Simulation summary

Crystal  Symmetry  System  Method  Remark  Result
ZnO (zinc oxide)  -  Fe interstitial (Fe_{i}), defect conc. 1E20/cm3, q = +2, 4 unpaired e⁻, excl. free-carrier scattering  r²SCAN + T-matrix and Boltzmann transport  this method missed its lab check on dopants that give free carriers; the defect's scattering is probably a little low; leaves out scattering by the defect's spin or reorientation; the longest shear waves are probably too slow  mean phonon-defect scattering rate (0.5 THz) 0.061 ns⁻¹; mean phonon-defect scattering rate (1 THz) 1.3 ns⁻¹
wurtzite beryllium oxide  -  As interstitial (As_{i}), N_defect = 1e20 cm^-3, charge state +3, free-carrier scattering omitted  PBEsol (partly with r²SCAN force constants) + T-matrix and Boltzmann transport  the same calculation in r2SCAN missed its lab check on dopants that give free carriers; the defect's scattering is probably a little low  mean phonon-defect scattering rate (3 THz) 26 ns⁻¹; mean phonon-defect scattering rate (4 THz) 520 ns⁻¹; mean phonon-defect scattering rate (6 THz) 170 ns⁻¹; mean phonon-defect scattering rate (8 THz) 250 ns⁻¹; mean phonon-defect scattering rate (12 THz) 260 ns⁻¹; mean phonon-defect scattering rate (16 THz) 300 ns⁻¹
ZnInGaO4 (indium gallium zinc oxide)  R3m  Mg-for-Ga substitution (Mg_{Ga}), ordered host, 1×10²⁰ defects per cm³ in charge state -1, excluding free-carrier scattering  HSE06 (partly with r²SCAN force constants) + T-matrix and Boltzmann transport  the same calculation in r2SCAN missed its lab check on dopants that give free carriers; the defect's scattering is probably a little low; the real, disordered material conducts heat much less well  mean phonon-defect scattering rate (1.5 THz) 0.43 ns⁻¹
alpha-gallium oxide  R-3c  Al interstitial (Al_{i}), N_defect = 1e20 cm^-3, charge state +3, free-carrier scattering omitted  r²SCAN + T-matrix and Boltzmann transport  this method missed its lab check on dopants that give free carriers; the defect's scattering is probably a little low  mean phonon-defect scattering rate (1.5 THz) 9.8 ns⁻¹; mean phonon-defect scattering rate (2 THz) 36 ns⁻¹; mean phonon-defect scattering rate (3 THz) 270 ns⁻¹; mean phonon-defect scattering rate (4 THz) 190 ns⁻¹; mean phonon-defect scattering rate (6 THz) 170 ns⁻¹; mean phonon-defect scattering rate (8 THz) 230 ns⁻¹
zinc-blende BP  F-43m  interstitial Al, charge +2, 1 unpaired electron, no free-carrier scattering, 1e20 defects/cm³  r²SCAN + T-matrix and Boltzmann transport  this method missed its lab check on dopants that give free carriers; leaves out scattering by the defect's spin or reorientation; the force constants are rough; sensitive to a small gap between the defect's levels  mean phonon-defect scattering rate (1.5 THz) 0.056 ns⁻¹; mean phonon-defect scattering rate (2 THz) 0.19 ns⁻¹; mean phonon-defect scattering rate (3 THz) 1.1 ns⁻¹; mean phonon-defect scattering rate (4 THz) 4.9 ns⁻¹; mean phonon-defect scattering rate (6 THz) 70 ns⁻¹; mean phonon-defect scattering rate (8 THz) 130 ns⁻¹
zinc-blende aluminum phosphide  -  Ta-for-Al substitution (Ta_{Al}), N_defect = 1e20 cm^-3, charge state +2, free-carrier scattering omitted  r²SCAN + T-matrix and Boltzmann transport  this method missed its lab check on dopants that give free carriers; the defect's scattering is probably a little low  mean phonon-defect scattering rate (1 THz) 1.7 ns⁻¹; mean phonon-defect scattering rate (1.5 THz) 17 ns⁻¹; mean phonon-defect scattering rate (2 THz) 220 ns⁻¹; mean phonon-defect scattering rate (3 THz) 150 ns⁻¹; mean phonon-defect scattering rate (4 THz) 110 ns⁻¹; mean phonon-defect scattering rate (6 THz) 110 ns⁻¹
diamond (carbon)  -  substitutional Sr dopant (Sr_{C}), defect conc. 1E20/cm3, q = +1, 3 unpaired e⁻, excl. free-carrier scattering  HSE06 (partly with r²SCAN force constants) + T-matrix and Boltzmann transport  the same calculation in r2SCAN missed its lab check on dopants that give free carriers; leaves out scattering by the defect's spin or reorientation; from a small supercell, whose images affect the defect strongly  mean phonon-defect scattering rate (4 THz) 500 ns⁻¹; mean phonon-defect scattering rate (6 THz) 350 ns⁻¹; mean phonon-defect scattering rate (8 THz) 50 ns⁻¹; mean phonon-defect scattering rate (12 THz) 71 ns⁻¹; mean phonon-defect scattering rate (16 THz) 150 ns⁻¹; mean phonon-defect scattering rate (24 THz) 150 ns⁻¹
GaN (gallium nitride)  -  Pt-for-Ga substitution (Pt_{Ga}), defect conc. 1E20/cm3, q = -1, 2 unpaired e⁻, excl. free-carrier scattering  r²SCAN + T-matrix and Boltzmann transport  this method missed its lab check on dopants that give free carriers; the defect's scattering is probably a little low; leaves out scattering by the defect's spin or reorientation  mean phonon-defect scattering rate (1 THz) 4.7 ns⁻¹; mean phonon-defect scattering rate (1.5 THz) 550 ns⁻¹; mean phonon-defect scattering rate (2 THz) 44 ns⁻¹; mean phonon-defect scattering rate (3 THz) 69 ns⁻¹; mean phonon-defect scattering rate (4 THz) 84 ns⁻¹; mean phonon-defect scattering rate (6 THz) 72 ns⁻¹